rhombohedral SrSnTe2 (R-3m) / r²SCAN / volume 35.5 Å³ per atom